Q: What does r2SCAN on r2SCAN+rVV10 geometries give for a surface Ta atom (bonded to 5 N, and to Ru of the adsorbate; level with the adsorbate-free surface's top heavy atom) beside intact adsorbed Ru(EtCp)2 on bare cubic TaN(100), distorted (coverage 0.65 per nm²) (remark: the thin slab distorts; the surface is metastable, as it has a lower form; a lower magnetic state wasn't used; partly dissociated, with a bond stretched by over 18%; a bond of the surface opens)?
A: The ground-state QTAIM charge of Ta is 1.89 e and the Ta Bader charge (core-hole state, incl. hole charge) is 1.45 e.